DFT results

compound & space group & system & method & remark & result & measured \\
\hline
ordered Sn$_{0.125}$Si$_{0.875}$ & P3m1 & +2.4% uniaxial strain along [0001] & r²SCAN & - & theoretical band gap 0.0 eV & - \\
CaY$_{2}$CrO$_{6}$ & R$\bar{3}$ & -3% biaxial strain in the (0001) plane & GGA-PBEsol & - & volume 12 Å³ per atom & - \\
Cs$_{2}$LiAsI$_{6}$ & P4/mmm & +3% biaxial strain in the (001) plane & PBE+D3(BJ) & - & density of states within about 0.2 eV of the Fermi level 0.405 states/eV per atom & - \\
HfOsSi & P-62m & -2.4% uniaxial strain along [11-20] & GGA-PBEsol & doubtful: the average over energy may be far from the value at the Fermi level itself, and can even change the other way & density of states within about 0.2 eV of the Fermi level 0.423 states/eV per atom & - \\
BaPbHf2O6 & P4/mmm & -3% biaxial strain in the (001) plane & GGA-PBE & - & mean electron effective mass 0.68 electron masses & - \\
Ni4SiGe3 & Pm & -2% uniaxial strain along [010] & GGA-PBEsol & - & volume 13 Å³ per atom & - \\
yttrium oxide & R$\bar{3}$c & on the lattice of In2O3 & HSE & - & theoretical smallest direct gap 6.759 eV & unstrained Y2O3 (Ia-3): band gap = 5.8 eV \\
MgCo$_{6}$Si$_{4}$Ge$_{2}$ & P3m1 & +2% biaxial strain in the (0001) plane & GGA-PBEsol & - & density of states within about 0.4 eV of the Fermi level 0.508 states/eV per atom; energy relative to the unstrained cell 11.63 meV/atom; mean in-plane stress, positive in tension 7.607 GPa & - \\
HfWN$_{2}$ & P$\bar{3}$m1 & - & PET-OMAD-S (machine-learned potential) & - & volume 11 Å³ per atom & - \\
ordered Hf$_{0.5}$Zr$_{0.5}$N & Cm & - & SevenNet-l3i5 (machine-learned potential) & - & shear modulus (Hill average) 123.6 GPa; Young's modulus (Hill average) 318.9 GPa; highest zone-centre vibration of the computed cell 506.6 cm⁻¹; energy relative to the C2/m order -1.546 meV/atom; Poisson's ratio (Hill average) 0.289; longitudinal speed of sound in a polycrystal 6.356 km/s & - \\
BiSbNi$_{2}$O$_{6}$ & R3 & - & PBE+U & - & lattice constant a 5.394 Å; lattice constant c 14.63 Å & - \\
BaTaO$_{3}$ & Pm$\bar{3}$m & +2% biaxial strain in the (111) plane & DFT-LDA & - & density of states within about 0.2 eV of the Fermi level 0.226 states/eV per atom; energy relative to the unstrained cell 9.764 meV/atom; mean in-plane stress, positive in tension 6.072 GPa & - \\
Si5C4Ge & Cm & +1% uniaxial strain along [100] & GGA-PBEsol & - & lattice constant a 10.90 Å; lattice constant b 3.155 Å; lattice constant c 8.035 Å; density 3.605 g/cm³; mean distance to the nearest neighbour 1.946 Å; shortest distance from Si to its first shell of neighbours 1.892 Å & - \\
Cd$_{2}$Zn$_{2}$Se$_{3}$Te & Pmm2 & +1.2% shear strain between [001] and [010] & Stillinger-Weber (force field) & without LO-TO splitting & highest zone-center phonon frequency 308 cm⁻¹ & - \\
AgCu$_{2}$Sn & F$\bar{4}$3m & - & GGA-PBE & - & density of states within about 0.2 eV of the Fermi level 0.223 states/eV per atom; mean Fermi velocity 11.81 10⁵ m/s & - \\
Hf2Pb3C3Sn2 & R3m & at 4 GPa & DFT-LDA & - & lattice constant a 3.402 Å; lattice constant c 58.53 Å; density 10.63 g/cm³; mean distance to the nearest neighbour 2.351 Å; shortest distance from Pb to its first shell of neighbours 2.168 Å; longest distance from Pb to its first shell of neighbours 2.225 Å & - \\
InGaSe3 & C2/m & - & r²SCAN & - & volume 25 Å³ per atom & - \\
InAlO$_{3}$ & P6$_{3}$/mmc & +2% biaxial strain in the (10-10) plane & PET-OMAD-S (machine-learned potential) & without LO-TO splitting & highest zone-center phonon frequency 705 cm⁻¹ & - \\
niobium carbide & P$\bar{6}$m2 & on the lattice of NbN & DFT-LDA & - & density of states within about 0.2 eV of the Fermi level 0.688 states/eV per atom; mean Fermi velocity 4.270 10⁵ m/s & - \\
Cu3CoNi2P3 & Amm2 & -1.5% biaxial strain in the (010) plane & PBE+rVV10L & - & density of states at the Fermi level 0.520 states/eV per atom & - \\
TiTa & Cmmm & - & GGA-PBE & - & density 10.75 g/cm³; mean distance to the nearest neighbour 2.841 Å; lattice constant a 3.277 Å; lattice constant b 4.643 Å; lattice constant c 4.646 Å; shortest distance from Ti to another atom 2.841 Å & - \\
FeNi$_{2}$Ge & P4/mmm & - & GGA-PBEsol & not the ground state & net magnetic moment 0.6 μB per atom & - \\
TaSiC$_{2}$ & P6$_{3}$mc & at 5 GPa & optB88-vdW & - & density of states within about 0.2 eV of the Fermi level 0.355 states/eV per atom & - \\
1T-titanium diselenide & - & +2% biaxial strain in the (0001) plane & DFT-LDA & without LO-TO splitting & highest zone-center phonon frequency 292 cm⁻¹ & - \\
Au$_{2}$Bi & P6$_{3}$/mmc & at 1 GPa & r²SCAN & - & density of states within about 0.2 eV of the Fermi level 0.346 states/eV per atom & - \\
TaCrN2 & P-6m2 & - & MACE-MPA-0 (machine-learned potential) & - & lowest optical phonon at the zone centre (negative if imaginary) 131.2 cm⁻¹ & - \\
ordered W$_{0.5}$Mo$_{0.5}$O$_{3}$ & Cmm2 & -3% uniaxial strain along [001] & r²SCAN & - & volume 14 Å³ per atom & - \\
ordered RbBa$_{1.5}$Sr$_{1.5}$ & R3m & - & r²SCAN & doubtful: it includes the strain energy of another functional's geometry & formation energy 0.1 eV per atom & - \\
V2AsO5 & I41/amd & - & PBE+U & - & largest spin moment on one atom 2.320 μB & - \\
CePbCuO$_{4}$ & I4mm & - & LAK & - & density of states within about 0.2 eV of the Fermi level 0.114 states/eV per atom & - \\
TaVSi$_{4}$ & P2 & +2% biaxial strain in the (100) plane, other dimensions held & DFT-LDA & - & density of states within about 0.4 eV of the Fermi level 0.402 states/eV per atom; mean in-plane stress, positive in tension 9.487 GPa & - \\
NiHgAl4 & R-3m & -2% biaxial strain in the (0001) plane & GGA-PBEsol & - & lattice constant a 4.054 Å; lattice constant c 21.57 Å; density 5.958 g/cm³; mean distance to the nearest neighbour 2.427 Å; shortest distance from Hg to its first shell of neighbours 2.658 Å; longest distance from Hg to its first shell of neighbours 2.879 Å & - \\